1. α-cristobalite SiO2(101) with 4.9 single silanols per nm², reaction O-Sc(C5H5)2* + H2O → O-Sc(C5H5)(OH)* + CpH (co-reactant's ligand exchange; following O-H* + ScCp3 → O-Sc(C5H5)2* + CpH; the grafted Sc is bonded to one O and one OH of the surface), 1.63 nm² cell: RPBE//r²SCAN+rVV10 (remark: not checked against measurements; includes a rearrangement of the surface) reactant E_ad (negative for exothermic adsorption) -0.89 eV
2. otherwise H-terminated Ge(110), reaction GeH3SiH3(g) → GeH3* + SiH3* (dissociative adsorption) at two bonded surface atoms (bare Ge and bare Ge), cell cross-section 1.36 nm² parallel to the surface: RPBE//r²SCAN+rVV10 (remark: not checked against measurements) pre-reaction adsorption energy, negative when bound 0.22 eV, energy of reaction from isolated reactants to product, at the best site identified -0.78 eV